Computed values

With r²SCAN+rVV10, we obtain for tetragonal gold monoselenide (AuSe) (I4/m) a computed band gap with spin-orbit coupling of 0.00 eV. Experiment gives AuSe (α, C2/m) a band gap of 0.6 eV (bulk).
Calculations on tetragonal Nb2AuAl (P4/mmm) with r²SCAN yield a computed band gap with spin-orbit coupling of 0.00 eV.
With HSE, we obtain for monoclinic SnAsTe3 (P21/m) a computed band gap with spin-orbit coupling of 0.00 eV.
With r²SCAN+rVV10, we obtain for monoclinic ScCmCl6 (C2) a computed band gap with spin-orbit coupling of 3.39 eV.
With r²SCAN, we obtain for orthorhombic RhPtZn6 (Pmm2) a computed band gap with spin-orbit coupling of 0.00 eV.
Calculations on orthorhombic ScAu (Cmcm) with r²SCAN yield a computed band gap with spin-orbit coupling of 0.00 eV. Experiment gives ScAu (CsCl type, Pm-3m) a band gap of 0 eV (a metal, no gap).
Calculations on tetragonal Sr2LaPd4Sn3 (P-4m2) with r²SCAN yield a computed band gap with spin-orbit coupling of 0.00 eV.
With r²SCAN, we obtain for MoSb2Se (P21/c) a computed band gap with spin-orbit coupling of 0.00 eV.